Calculated properties

When Rb2MnF5 (rubidium manganese fluoride) (P4/mmm, tetragonal) is calculated with r2SCAN meta-GGA, the formation energy per atom is -3.01 eV atom⁻¹.
When Sc4AlN3 (scandium aluminum nitride) (P63/mmc, hexagonal) is calculated with r2SCAN meta-GGA, the incompressibility is 147 GPa.
When B2CS (I-42d) is calculated with r2SCAN's bands fitted to HSE06's (with spin-orbit coupling), the E_CBM − E_VBM of the bands used (HSE06+SOC) is 2.20 eV.
We ran perturbation theory (r2SCAN) on HfW2O8 (P213) and found that its electronic contribution to the dielectric constant as entered in AMSET is 3.3.
We ran Meep, on r2SCAN+rVV10 with the gap of HSE06 on PbZrO4 (lead zirconium oxide) (I41/a, tetragonal) and found that its flat-lens zone efficiency η under 365 nm illumination is 43.8 %.
When Zn2SnSiP4 (I-4, tetragonal) is calculated with r2SCAN meta-GGA, the ρ is 4.03 g/cc, the energy relative to the most stable decomposition products is 9 meV atom⁻¹ and the atomisation energy per atom is 3.38 eV atom⁻¹.
When Cu2ZnSnTe2Se2(010) surface (P1, triclinic) is calculated with r2SCAN+rVV10, the E_surf is 0.52 J/m2.
When alpha-GeSe (Pnma) (temperature: 600, bands: hse06, carriers: holes, doping: 19) is calculated with perturbation theory (r2SCAN), the electronic contribution to the dielectric constant as entered in AMSET is 12.7.
When AgCu2SbS4 (Pmn21, orthorhombic) is calculated with optB86b-vdW, the ρ is 4.81 g/cc and the energy relative to the most stable decomposition products is 43 meV atom⁻¹.
When high-temperature GeSe2 is calculated with r2SCAN+rVV10, the atomic volume is 29.4 Å3/atom.
We ran HSE06 hybrid DFT on Cu2GaBSe4 (I-4, tetragonal) (temperature: 300) and found that its κL along c at 300 K (HSE06, phonon BTE) is 5.13 W m-1 K-1.
We ran phonons alone in r2SCAN, at 300 K on the Cu-Al compound Cu3Al (Pmmn, orthorhombic) and found that its electron λ_mfp (300 K, r2SCAN, any SOC correction applied) is 19.3 nm and its phonon contribution to the electrical resistivity at 300 K is 4.41 uOhm cm.
When Zr8O3N(100) surface (P2/m, monoclinic) is calculated with r2SCAN meta-GGA, the work function φ is 4.16 eV.
We ran r2SCAN+rVV10 on Cs3Au3As2 (cesium gold arsenide) (R-3m, rhombohedral) and found that its atomic volume is 32.3 Å3/atom.
We ran r2SCAN meta-GGA on NaSr4B3N6 (Im-3m) and found that its G is 44 GPa and its modulus of elasticity is 111 GPa.
We ran strained cells' levels (r2SCAN, without spin-orbit coupling) on Al2BiP (aluminum bismuth phosphide) (I-42d, tetragonal) and found that its deformation potential Ξ of the conduction band is 2.4 eV.
We ran r2SCAN+rVV10 on Cu2TeS2(20-3) surface (C2/m, monoclinic) (remark: perhaps lowered by a distortion) and found that its E_surf is 0.12 J/m2.
We ran r2SCAN+U on cubic BaFeO3 (Pm-3m, cubic) and found that its G is 95 GPa and its modulus of elasticity is 235 GPa.
We ran r2SCAN meta-GGA on W6Fe7 mu phase and found that its bandwidth of hyperbolic dispersion is 0.00 eV, its CIE 1976 a,b chroma is 3, its perceptual lightness L* is 82, its a* is 0.00, its b* (yellowness/blueness) is 3 and its middle principal plasma frequency normalised by the highest is 1.
When Pd6Ag3Te (palladium silver telluride) (C2/m, monoclinic) is calculated with r2SCAN meta-GGA, the incompressibility is 143 GPa.
We ran r2SCAN+rVV10 on Chevrel phase CaMo6S8 and found that its maximum plasma frequency is 1.71 eV and its plasma frequency anisotropy ωp,max/ωp,mid is 1.1.
When ilmenite-type ZnGeO3 (R-3) is calculated with r2SCANh, the atomic volume is 9.8 Å3/atom.
We ran r2SCANh on Mg6SiO8 (Fm-3m, cubic) and found that its static dielectric constant is 8.1.
We ran r2SCAN meta-GGA on Zr2TcCo (Fm-3m) and found that its formation energy per atom is -0.39 eV atom⁻¹.